CoSbP₂ (No. 71), non-spin-polarized / r2SCAN / volume per atom 17 Å3/atom
TiMo₆Mn (No. 166) / PBEsol / crystal density 9.58 g/cm3 / density of states at the Fermi level 0.70 per eV per atom
Ra₃SrV₂W₂O₁₂ (No. 148) / HSE06 / crystal density 8.45 g/cm3 / signed distance to the hull of all other phases (positive above) 56 meV/atom
AgCu₂AsO₄ (No. 1) / r2SCAN+rVV10 / crystal density 6.33 g/cm3 / signed distance to the hull of all other phases (positive above) 45 meV/atom / cohesive energy of the solid 4.10 eV per atom / density of states at the Fermi level 0.07 per eV per atom
Ni₂InRuO₆ (No. 146) / r2SCAN+U / bulk modulus 189 GPa
BC₃N (112̄0) surface (No. 160) / r2SCAN / E_surf 4.3 J m-2
alpha-Fe₂O₃, transition: Néel / r2SCAN+U+rVV10 fit to orders / T_N^MF (total-energy mapping) 1043 K / Weiss constant from a fit to ordered spin states -1070 K / spin-wave bandwidth (total-energy mapping method) 112 meV / magnon speed from a fit to the energies of magnetic configurations 33.9 km s⁻¹ [observed: Curie-Weiss temperature = -2940 K (hematite)]
MnFeGa₂ (No. 123) / r2SCAN / crystal density 7.74 g/cm3 / signed distance to the hull of all other phases (positive above) -2 meV/atom / cohesive energy of the solid 3.58 eV per atom / density of states at the Fermi level 0.44 per eV per atom
orthorhombic Ni₂Si / r2SCAN / exothermicity of reaction with solid S 0.68 eV per S atom / weight gain in the first step of sulfur uptake 88.2 %
Ge₃ReO₈ (010) surface (No. 31) / r2SCAN / E_surf 1.0 J m-2
ScTi4Cu8Zn3 (Pm-3m) / PBEsol / modulus of elasticity in shear 43 GPa / E-modulus 118 GPa
TaV₂In (No. 216) / r2SCAN / net magnetization 0.0 μB per atom